First-principles data

At the r²SCAN level, YSc$_3$InN$_5$ (Imm2) shows a conduction-band effective mass of 0.34 m_e.